Computed values

## YFe₂P₂ (I4/mmm, No. 139)
r2SCAN meta-GGA results
free-carrier plasma energy without interband screening: 3.10 eV
lowest of the three principal unscreened plasma energies: 2.70 eV
position of the lowest plasmon resonance: 20.13 eV
total solar absorptance of an opaque surface: 49 %
luminous transmittance T_lum for a 10 nm thin film: 32 %
spectral width of the hyperbolic regime: 0.00 eV